Simulation summary

aqueous-phase rupture of the Ge–Si linkage in GeH2(OH)-SiH3, a cluster mimicking SiGe, by HF2⁻ in the presence of NH4⁺, 3 additional explicit water molecules, 1 M preassociated etchant, direct pathway without adduct formation / LC-ωPBE-D3(BJ)/SMD//B3LYP-D4 (remark: this method missed its lab check; the change with temperature is unreliable; ωB97M-V's barriers for Ge and SiGe are far above those from measured etch rates) / log10 of the reaction rate per bond in 1/s from the Eyring equation at 80 °C with the preassociated etchant complex at 1 M -12.6